DFT results

Formula & Space group & Case & Functional & Remark & Result \\
\hline
α-quartz SiO2 & P3221 & Al on Si's site next to Zr on Si's site, net spin 2 μB at charge +1 and 1 μB at charge 0, in a metastable form at charge +1 & DD-r2SCAN & the same atoms are lower as another defect; a real capture probably passes through an excited state; such barriers missed their lab check, and real ones can be far lower & Eb (Marcus), hole capture, q = 0 0.01 eV \\
Si2N2O & Cmc21 & Cr on Si's site, charge 0, spin 1, about C1 symmetry, nucleus: Cr with 1 O at 1.73 Å and 3 N at 1.82 to 1.84 Å, part of the defect and with the most spin & PBEsol on HSE06 geometries & transition-metal guests' couplings missed their lab check; the orbital term is left out, and may be large & isotropic ⁵³Cr hyperfine coupling constant 20.6 MHz; ⁵³Cr dipolar hyperfine coupling A_dip (A∥ = A_iso + 2A_dip) 7.09 MHz \\
Sc_Si in ZrSi2(021) (Si termination, depth 5.3 Å) & - & axis convention c < a < b & rev-vdW-DF2 & - & z(Sc) − z(top atoms of clean surface) -5.27 angstrom; shift of Sc from its lattice site 0.06 angstrom; Sc–Si nearest-neighbour distance 2.71 angstrom; Sc–Zr nearest-neighbour distance 2.93 angstrom; Bader charge on Sc 1.23 e; max. host atom displacement 0.21 angstrom \\
Ge(110), with one H on each top Ge atom & - & etch step (*Ge)(*GeH)2Ge(OH) + HF(g) → (*GeH)2GeF(OH) + *GeH (HF breaking the Ge-Ge back bond), 1.36 nm² cell & HSE06-D3(BJ)//r2SCAN+rVV10 with a ωB97M-V cluster correction & not checked against measurements & adsorption energy of the pre-reaction complex (negative if exothermic) -0.51 eV; energy of reaction (infinitely separated reactants to product) -0.01 eV \\
V_N–H complex near the Si3N4/polar Al0.25Ga0.75N interface & - & cation-polar (0001) Al0.25Ga0.75N/Si3N4 interface #1, site 1.4 Å into Al0.25Ga0.75N & hybrid DFT (HSE06) & one site in one model; the passivant doesn't stay bonded at the defect; its depth differs with its charge & net spin moment, q = +1 1 μ_B; minimum bond length at the H atom (H–N bond), charge state +1 1.023 angstrom; IAO-based partial atomic charge on H at total charge +1 0.31 e; highest Hirshfeld atomic spin density, on Ga, q = +1 0.28 μ_B \\
Al7ScN8 & Cm & barium incorporated on the aluminum sublattice, ordered-alloy cell, site 2a, N coordination number 4, mean interatomic distance to these N atoms 1.91 Å & DD-RSH-CAM & a lower state may be missing; a further charge may be stable; this method missed its lab check & highest stable charge state 3 e; lowest value of q among the stable charge states -1 e \\
SiH2Cl on the Ni-terminated (100) surface of δ-Ni2Si (axes b < a < c) bearing 2.9 CH2CHCH2 species per nm² & - & slab area 1.05 × 10⁻¹⁴ cm² per cell & r2SCAN+rVV10//rev-vdW-DF2 & the same calculation in rev-vdW-DF2 missed its lab check on clean surfaces; the layer rearranges into a higher form than its reference, and a lower one may exist & ΔEf (vs. SiH4(g), HCl(g), H2(g)) -2.27 eV; weakening of adsorption relative to the clean surface (positive if weaker) 0.79 eV \\
gaseous YH(NMe2)2 & - & name: bis(dimethylamido)hydridoyttrium & ωB97X-D3(BJ) & - & q_Hirshfeld(Y) 0.77 e; Hirshfeld (stockholder) charge of the terminal H directly attached to the central Y -0.29 e; net Hirshfeld charge of each dimethylamido group -0.24 e \\
orthorhombic (Pca2_1) Hf0.5Zr0.5O2(001) ferroelectric capacitor with W(110) electrodes at zero bias & - & 8 cation planes thick, ordered alloy, bcc W strained to fit the film, abrupt single-domain model, polarization counted from cubic fluorite, with Ti in place of the metal of the electrode's first plane at its top interface, polarized toward the top interface, planes counted from the interface that the polarization points away from & r2SCAN+rVV10 & not checked against measurements & out-of-plane polar cation–anion displacement δz in cation plane 2 0.22 angstrom; out-of-plane polar cation–anion displacement δz in cation plane 3 0.23 angstrom; out-of-plane polar cation–anion displacement δz in cation plane 4 0.24 angstrom; out-of-plane polar cation–anion displacement δz in cation plane 5 0.24 angstrom; out-of-plane polar cation–anion displacement δz in cation plane 6 0.23 angstrom; out-of-plane polar cation–anion displacement δz in cation plane 7 0.22 angstrom \\
Mo5Si3 & I4/mcm & W5Si3-type structure, in tension along [100], other stresses relaxed & DFT (r2SCAN) & - & transverse strain perpendicular to the loading direction and to [010] at 1% tensile strain -0.2 %; transverse strain perpendicular to the loading direction and to [010] at 2.5% tensile strain -0.6 %; transverse strain perpendicular to the loading direction and to [010] at 5% tensile strain -1.3 %; transverse strain perpendicular to the loading direction and to [010] at 7.5% tensile strain -1.8 %; transverse strain perpendicular to the loading direction and to [010] at 10% tensile strain -2.4 %; transverse strain perpendicular to the loading direction and to [010] at 12.5% tensile strain -2.8 % \\
beta-silicon nitride & - & antisite silicon on the nitrogen sublattice adjacent to antisite silicon on the nitrogen sublattice, charge +1, spin 1/2, on the N site with 3 Si at a mean 1.73 Å and the N site with 3 Si at a mean 1.73 Å, about C3 symmetry, nucleus: N with 3 Si at 1.78 Å, 5.29 Å from the atom with the most spin & hybrid DFT (HSE06) & this charge is never the stable one & ¹⁴N HFC principal value Aii (lowest in magnitude) 4.76 MHz; ¹⁴N A-tensor eigenvalue of intermediate magnitude 4.76 MHz; ¹⁴N hyperfine A-tensor eigenvalue with the largest absolute value 15.0 MHz; core spin-polarisation contribution to the ¹⁴N Fermi contact term -3.32 MHz \\
formation of CH3CH(CH2)OH* and H* from CH3CH(CH3)OH* on the Ir(111) slab with EtCp preadsorbed at a surface density of 1.9 nm⁻² & - & slab area 1.61 × 10⁻¹⁴ cm² per cell & harmonic transition-state theory on optB88-vdW//rev-vdW-DF2 & the same calculation in rev-vdW-DF2 missed its lab check on clean surfaces' barriers; may be too fast, as any rise to the separated fragments isn't counted & log10 of the rate constant of the forward reaction in s⁻¹ at 200 °C 3.2; log10 of the rate constant of the forward reaction in s⁻¹ at 300 °C 4.7; log10 of the rate constant of the forward reaction in s⁻¹ at 400 °C 5.8 \\
bare SnO2(110) in the rutile structure & - & ordered monolayer of the carboxylic acid C3H6O2 (R-COOH → RCOO* + H*, R = ethyl, H* on a surface anion), grafting density 3.11 molecules/nm², 2 per simulation cell & rev-vdW-DF2 & this kind of calculation missed its lab check; sensitive to the slab's thickness & monolayer height, measured from the uncoated surface's highest atom to the molecules' highest atom with H omitted 3.0 angstrom \\
m-zirconia & - & gallium incorporated on the zirconium sublattice adjacent to gallium incorporated on the zirconium sublattice, charge -1, spin 1/2, about C1 symmetry, nucleus: O with 1 Ga at 1.98 Å and 1 Zr at 2.20 Å, with the most spin & r2SCAN on HSE06 geometries & this charge is never the stable one & ¹⁷O quadrupolar coupling constant CQ -12.3 MHz; integrated spin magnetization in the atom's Voronoi volume 0.748 electrons \\
amorphous indium zinc oxide with an atomic In:Zn ratio of 1:3 & - & O atom (bonded to 2 In and 2 Zn at 1.99 to 2.29 Å), defect-free quenched configuration #7 & r2SCAN with semicore states & such values missed their lab check; a learned potential made the glass & ¹⁷O quadrupole coupling constant (C_Q) 2.64 MHz \\
wurtzite AlN & P63mc & Na on Al's site, charge +1, spin 3/2, about C3v symmetry & PBEsol on HSE06 geometries & - & spin population summed over all Al atoms 0.05 electrons; spin population summed over all N atoms 2.87 electrons; spin population summed over all Na atoms 0.08 electrons \\
the reaction Si3H8* + F* → SiH3SiH2SiH2* + HF* on Si-terminated tetragonal WSi2(112) precovered with 14.5 F per nm² & - & 1.24 nm² cell & harmonic transition-state theory on optB88-vdW//rev-vdW-DF2 & the same calculation in rev-vdW-DF2 missed its lab check on clean surfaces' barriers; the surface itself rearranges; the layer rearranges into a lower form than its reference; the layer rearranges into a higher form than its reference, and a lower one may exist; the layer has a lower arrangement that the search missed; may include a further rebuilding of the surface & log10 kb (s⁻¹ per site, unit coverages) at 300 °C -3.3 \\
zinc-blende GaAs & F-43m & Ga on As's site next to interstitial H, net spin 1 μB at charge 0 and 0 μB at charge -1 & hybrid DFT (HSE06) & such values missed their lab check & reorganisation energy λ for q = 0, starting at the q = -1 equilibrium geometry 0.19 eV; Huang–Rhys factor on the q = 0 potential energy surface, starting from the q = -1 structure 12; ħΩ (charge 0, 0/-1 configuration coordinate) 16 meV; reorganisation energy λ for q = -1, starting at the q = 0 equilibrium geometry 0.26 eV; Huang–Rhys factor on the q = -1 potential energy surface, starting from the q = 0 structure 13; ħΩ (charge -1, 0/-1 configuration coordinate) 20 meV \\
the transition state of the gas-phase protolysis Ni(CH2CHCH2)Cp + CH3C(O)OH → Ni(CH2CHCH2)(CH3C(O)O) + CpH & - & singlet path & ωB97X-D3(BJ) & - & imaginary frequency magnitude 1492 cm^-1; Hirshfeld charge of the first reactant fragment 0.07 e \\
clean (001) face of HfO2 in the monoclinic phase & - & surface Hf atom (bonded to 5 O, and to F of the adsorbate; 0.9 Å below the adsorbate-free surface's top heavy atom; one of 2 alike) beside reacted XeF2 (split into Xe (on Hf) and 2 × F (on Hf)), coverage = 0.95/nm2 & HSE06 ΔSCF on r2SCAN+rVV10 geometries & its lab check passed, but had no case like this; the surface is metastable, as it has a lower form; its calibration, in a metal, may not carry over; other products may be lower; less sure for a transition metal in a compound & EB(Hf 4f7/2) (adsorbate-free surface E_vac = 0, calibrated to one experimental line) 21.93 eV \\
amorphous gallium zinc oxide with an atomic Ga:Zn ratio of 5:1 & - & metal atom (of those within 4 Å) whose 1s level changes most at interstitial H (charge +1) & LAK on r2SCAN geometries & such values missed their lab check; a learned potential made the glass; some sites include a lasting rearrangement of the glass & mean abs(C_Q) of ⁶⁷Zn for 11 sites with Zn as that atom 27.0 MHz; 11-site minimum of the magnitude of C_Q = eQV_zz/h for Zn-67 where the atom in question is Zn 12.3 MHz; maximum magnitude of the ⁶⁷Zn quadrupolar coupling constant C_Q over 11 sites where that atom is Zn 46.7 MHz; 1σ width of the distribution of zinc-67 quadrupolar coupling (C_Q) magnitudes over 11 Zn sites 12.7 MHz; ⁶⁷Zn quadrupole coupling constant magnitude C_Q averaged over the 3 sites where the ⁶⁷Zn bonds to 3 O 43.0 MHz; ⁶⁷Zn quadrupole coupling constant magnitude C_Q averaged over the 5 sites where the ⁶⁷Zn bonds to 4 O 25.5 MHz \\
hexagonal lanthanum oxide & P-3m1 & hydrogen interstitial, D3d configuration in charge state -1 & HSE06 at r2SCAN's lattice & - & mean bond length d_H–O from the defect H to its 6 nearest O atoms (70-atom host supercell, 1×1×1 k-mesh) 2.555 angstrom \\
oxygen vacancy (V_O) in the vicinity of the SiO2/Ge(001) interface & - & 4.0 Å into the amorphous SiO2 from interface 2, at a site bonded to 2 Si, Fermi level at the VBM of Ge, against O2 molecules & hybrid DFT (HSE06) & one site in one model; not checked against measurements & defect formation energy in charge state 0 5.26 eV \\
TaN & P-6m2 & cleavage through a sheet of Re on Ta sites in the (10-10) plane, WC-type structure, 2.95 Re per nm² or 1 per 4 primitive cells of the plane, neutral cell, cut between atomic planes 1.70 Å apart, with N outermost on one side and Ta on the other & DFT (r2SCAN) & r2SCAN probably overstates the clean faces' magnetism & cleavage stress σ at an opening of 0.25 Å (unrelaxed) 44.0 GPa; cleavage stress σ at an opening of 0.45 Å (unrelaxed) 51.1 GPa; cleavage stress σ at an opening of 0.56 Å (unrelaxed) 52.4 GPa; cleavage stress σ at an opening of 0.65 Å (unrelaxed) 51.2 GPa; cleavage stress σ at an opening of 0.9 Å (unrelaxed) 39.8 GPa; cleavage stress σ at an opening of 1.4 Å (unrelaxed) 12.1 GPa \\